Computed values

At the DFT-PBE level, a tetragonal WMo$_2$(001) slab (No. 139) (18.8 Å slab) (remark: doubtful: it includes the strain energy of another functional's geometry) shows a surface formation energy of 3.18 J m-2. At the DFT-PBE level, a B20 OsSi(001) slab (11.9 Å slab) (remark: doubtful: it includes the strain energy of another functional's geometry) shows a surface formation energy of 2.74 J m-2. At the DFT-PBEsol level, a hexagonal WN(10-10) slab (No. 186) (10.0 Å slab) shows a surface formation energy of 1.37 J m-2. At the DFT (LDA) level, a tetragonal Li$_3$Cl$_2$I(110) slab (No. 139) (13.7 Å slab) (remark: doubtful: it includes the strain energy of another functional's geometry) shows a surface formation energy of 0.11 J m-2. At the DFT (LDA) level, a monoclinic Cu$_2$GeS$_3$(010) slab (16.7 Å slab) (remark: doubtful: it includes the strain energy of another functional's geometry) shows a surface formation energy of 0.64 J m-2. At the SevenNet-0 (machine-learned potential) level, a cubic IrO$_2$(001) slab (No. 205) (9.7 Å slab) shows a surface formation energy of 1.04 J m-2. According to PET-OMAD-S (machine-learned potential), the (110) surface of B2 RhAl (Pm-3m) (12.7 Å film) has a surface formation energy of 1.90 J m-2. At the MACE-MPA-0 (machine-learned potential) level, a trigonal NaLi$_5$P$_2$(11-20) slab (No. 156) (8.6 Å slab) shows a surface formation energy of 0.56 J m-2. At the DFT-PBEsol level, the (110) surface of Cu (Fm-3m) (7.5 Å film) (remark: doubtful: it includes the strain energy of another functional's geometry) shows a surface formation energy of 1.89 J m-2. Experimentally, Cu (Fm-3m) has a mean surface energy of 1.67 J/m² (near melting point). According to PET-OMat-S (machine-learned potential), a tetragonal BaNiS$_2$(100) slab (No. 129) (4.3 Å slab) has a surface formation energy of 0.50 J m-2. According to MACE-MPA-0 (machine-learned potential), an eta2-AlCu(100) slab (No. 12) (5.9 Å slab) has a surface formation energy of 1.27 J m-2. According to DFT-PBEsol, a tetragonal In$_2$AlSb$_3$(100) slab (No. 119) (4.5 Å slab) has a surface formation energy of 0.43 J m-2. According to PET-OMat-S (machine-learned potential), an orthorhombic BaAg$_2$SnSe$_4$(001) slab (No. 23) (12.9 Å slab) has a surface formation energy of 0.19 J m-2. According to PET-OMat-S (machine-learned potential), the (110) surface of zinc-blende ZnSe (F-43m) (11.8 Å film) has a surface formation energy of 0.31 J m-2. In the lab, it shows a surface energy of 0.6 J/m² ((110) face, fracture energy, fracture experiments). According to optB88-vdW, the (100) surface of ScVSi2 (Pmn21) (5.4 Å film) (remark: doubtful: it includes the strain energy of another functional's geometry) has a surface formation energy of 1.73 J m-2. According to DFT-PBEsol, a rhombohedral SnGeSeTe(11-20) slab (No. 160) (4.2 Å slab) has a surface formation energy of 0.27 J m-2.